H2PO4⁻-induced splitting of the Si–N bond of the water-solvated silicon nitride cluster Si(NH2)3-NH2, second alternative to the lowest reaction path found, via an associative mechanism, 3 extra explicit waters, c(etchant) = 1 mol/L; LC-ωPBE-D3(BJ)/SMD//B3LYP-D4 (remark: this method missed its lab check; ωB97M-V's Si-N barriers are far below those from measured etch rates); activation free energy at 25 °C (largest rise from the reactants or any earlier minimum) 29.3 kJ mol⁻¹
GeH(GeH3)2–H + HCl reaction in water (Ge–H cleavage, germanium cluster model), 3 additional explicit water molecules, 1 M preassociated etchant, direct pathway without adduct formation; ωB97M-V/SMD//B3LYP-D4 (remark: this method missed its lab check; ωB97M-V's barriers for Ge and SiGe are far above those from measured etch rates); activation free energy at 25 °C (largest rise from the reactants or any earlier minimum) 115.9 kJ mol⁻¹; log10 k (Eyring, per bond, k in s⁻¹, 25 °C, 1 M preassociated etchant) -7.5
In(OH)2(H2O)–PH2 + H2O (aqueous In–P cleavage, InP cluster model), 1 further explicit water, in pure water, hydrolysis; DLPNO-CCSD(T)/CBS//B3LYP-D4 plus ωB97M-V/SMD solvation (remark: this method missed its lab check; the metal has fewer neighbors than in many solids, so may react far more easily than its film; the metal may hold too few waters; ωB97M-V's barriers on metals are below measured ones); activation free energy at 25 °C (largest rise from the reactants or any earlier minimum) 103.9 kJ mol⁻¹; log10(k_Eyring/s⁻¹) per bond at 25 °C in pure water -5.4
the aqueous cleavage of the Sn-O bond of Sn(OH)3-OSi(OH)3 (a cluster model of a silicate of Sn) by HF, 3 further explicit waters, etchant at 1 mol/L, an alternative to the lowest path found, a path on which the metal first binds the new group; ωB97M-V/SMD//B3LYP-D4 (remark: this method missed its lab check; the metal has fewer neighbors than in many solids, so may react far more easily than its film; the metal may hold too few waters; ωB97M-V's barriers on metals are below measured ones; forms with a further bridge, which can be much lower, were left out); activation free energy at 25 °C (largest rise from the reactants or any earlier minimum) 48.2 kJ mol⁻¹